Computed values

When MoS2 (R3m) is measured, the density is 5.0098 g/cm³ (3R, single crystal). According to r2SCAN+D4, 3R-MoS2 (R3m) has a density of 4.89 g/cm³ and an energy above competing phases of -255 meV/atom. According to r2SCAN meta-GGA, V3Cr3Ge2 (R32) has a density of 7.51 g/cm³, an energy above competing phases of 41 meV/atom, a cohesive energy of 4.24 eV/atom and a states at Fermi level of 0.44 per eV per atom. Measurements on SrAlSiN3 (orthorhombic, Cmc21) find a density of 4.145 g/cm³ (calculated from X-ray cell). At the r2SCAN+rVV10 level, SrAlSiN3 (P21) shows a density of 4.21 g/cm³, an energy above competing phases of 1 meV/atom and a cohesive energy of 5.68 eV/atom. According to r2SCAN meta-GGA, MnHfGe (P-62m) has a density of 10.23 g/cm³, an energy above competing phases of -129 meV/atom, a cohesive energy of 5.12 eV/atom and a states at Fermi level of 0.39 per eV per atom. According to r2SCAN+rVV10, LaBiO3 (R3c) has a density of 7.93 g/cm³, an energy above competing phases of 76 meV/atom and a cohesive energy of 5.57 eV/atom. According to r2SCAN meta-GGA, Pd2Sr3 (R-3) has a density of 5.09 g/cm³, an energy above competing phases of -17 meV/atom, a cohesive energy of 3.25 eV/atom and a states at Fermi level of 0.39 per eV per atom. At the r2SCAN meta-GGA level, In3Sc2 (P4/m) shows a density of 6.39 g/cm³, an energy above competing phases of 19 meV/atom, a cohesive energy of 3.53 eV/atom and a states at Fermi level of 0.66 per eV per atom. When Li3As (P63/mmc) is measured, the density is 2.45 g/cm³ (Na3As type, X-ray density). According to r2SCAN meta-GGA, Li3As (P63/mmc) has a density of 2.49 g/cm³, an energy above competing phases of -115 meV/atom and a cohesive energy of 2.72 eV/atom. According to r2SCAN meta-GGA, Fe8NbHf3 (P3m1) has a density of 10.37 g/cm³, an energy above competing phases of 13 meV/atom, a cohesive energy of 5.42 eV/atom and a states at Fermi level of 0.61 per eV per atom. According to r2SCAN+rVV10, Bi2K3I6Br3 (P21/c) has a density of 4.58 g/cm³, an energy above competing phases of 9 meV/atom and a cohesive energy of 2.62 eV/atom. At the r2SCAN meta-GGA level, MgBi4O8 (P-1) shows a density of 8.29 g/cm³, an energy above competing phases of 89 meV/atom and a cohesive energy of 3.96 eV/atom. Experimentally, HfC (Fm-3m) has a cohesive energy of 8.24 eV per atom. Experimentally, HfC (face-centred cubic, Fm-3m) has a density of 12.7 g/cm³ (theoretical density). At the r2SCAN meta-GGA level, rock-salt HfC (Fm-3m) (non-spin-polarized) shows a density of 12.66 g/cm³, a cohesive energy of 8.12 eV/atom and a states at Fermi level of 0.114 per eV per atom. At the r2SCAN+rVV10 level, CuRhHf4 (Cmmm) shows a density of 13.28 g/cm³, an energy above competing phases of 4 meV/atom, a cohesive energy of 6.51 eV/atom and a states at Fermi level of 0.49 per eV per atom. According to r2SCAN+rVV10, HfSrSb2 (R-3m) has a density of 7.14 g/cm³, an energy above competing phases of -23 meV/atom, a cohesive energy of 4.48 eV/atom and a states at Fermi level of 0.17 per eV per atom. According to r2SCAN meta-GGA, alpha-BaZrP2O8 has a density of 3.85 g/cm³, an energy above competing phases of -13 meV/atom and a cohesive energy of 6.18 eV/atom. At the r2SCAN+rVV10 level, Pt3Ca2O8 (R-3m) shows a density of 7.75 g/cm³, an energy above competing phases of 6 meV/atom and a cohesive energy of 5.05 eV/atom. According to r2SCAN meta-GGA, Ni3Fe2 (Cmmm) has a density of 8.66 g/cm³, an energy above competing phases of 2 meV/atom, a cohesive energy of 4.77 eV/atom and a states at Fermi level of 0.54 per eV per atom. At the r2SCAN meta-GGA level, PbNb8Ta7C16 (P-1) shows a density of 10.90 g/cm³, an energy above competing phases of 219 meV/atom, a cohesive energy of 7.67 eV/atom and a states at Fermi level of 0.31 per eV per atom. According to r2SCAN meta-GGA, Ga3PtY (Pnma) has a density of 8.77 g/cm³, an energy above competing phases of 41 meV/atom, a cohesive energy of 4.46 eV/atom and a states at Fermi level of 0.35 per eV per atom. At the r2SCAN0 level, Ba7Sr8SnO32 (P1) shows a density of 5.10 g/cm³ and an energy above competing phases of 132 meV/atom. According to r2SCAN meta-GGA, Al4MnGd (Cmcm) has a density of 4.86 g/cm³, an energy above competing phases of 90 meV/atom, a cohesive energy of 3.93 eV/atom and a states at Fermi level of 0.43 per eV per atom. At the r2SCAN meta-GGA level, Mo4TbCaNa3O16 (P-1) shows a density of 4.02 g/cm³ and an energy above competing phases of 6 meV/atom. According to r2SCAN meta-GGA, MgPd2Cu (I4/mmm) has a density of 8.80 g/cm³, an energy above competing phases of -11 meV/atom, a cohesive energy of 3.93 eV/atom and a states at Fermi level of 0.22 per eV per atom. According to r2SCAN meta-GGA, Sn2La2O7 pyrochlore has a density of 6.75 g/cm³, an energy above competing phases of -120 meV/atom and a cohesive energy of 5.93 eV/atom.